Calculated properties

Within DFT (r2SCAN), Ir₂Zn₃Sn₅ (space group P-3, no. 147) is found to have a density of 9.19 g/cm³, an energy above competing phases of 40 meV/atom, a cohesive energy of 3.67 eV/atom and a states at Fermi level of 0.31 per eV per atom.

Bi₂Cu₂Se₅ (space group P-3m1, no. 164) was studied in r²SCAN+rVV10, where its density equals 6.82 g/cm³, its energy above competing phases equals 62 meV/atom, its cohesive energy equals 3.25 eV/atom and its states at Fermi level equals 0.50 per eV per atom.